[r2SCAN+rVV10 on rev-vdW-DF2 geometries] bare tetragonal SrTiO3(001), SrO-ended, ordered monolayer of the thiol C12H26S (R-SH → RS* + H*, R = dodecyl, H* on a surface anion), molecules packed at 3.3 per nm², 1 to a cell (remark: this kind of calculation missed its lab check; such changes were mostly too negative): work function change upon coating (vacuum level shift, no band bending) = 2.58 eV
[BEEF-vdW on rev-vdW-DF2 geometries] clean iridium (111) surface, ordered monolayer of the sulfonic acid C18H38O3S (R-SO3H → RSO3* + ½ H2, R = octadecyl), molecules packed at 4.49 per nm², 2 to a cell (remark: this kind of calculation missed its lab check; such changes were mostly too negative): work function change upon coating = -1.79 eV
[rev-vdW-DF2] Si(111), with one OH on each top Si atom, ordered monolayer of the aminosilane C16H37NSi (O-H* + R-SiMe2(NMe2) → O-SiMe2R* + HNMe2, R = dodecyl), molecules packed at 2.61 per nm², 1 to a cell (remark: this kind of calculation missed its lab check; such changes were mostly too negative): work function change upon coating (vacuum level shift, no band bending) = -0.19 eV
[r2SCAN+rVV10 on rev-vdW-DF2 geometries] bare hexagonal La2O3(0001), ordered monolayer of the amine C4H11N (R-NH2 → RNH2*, R = butyl), 3.74 molecules per nm², 2 per cell (remark: this kind of calculation missed its lab check; such changes were mostly too negative): work function change upon coating (vacuum level shift, no band bending) = -1.17 eV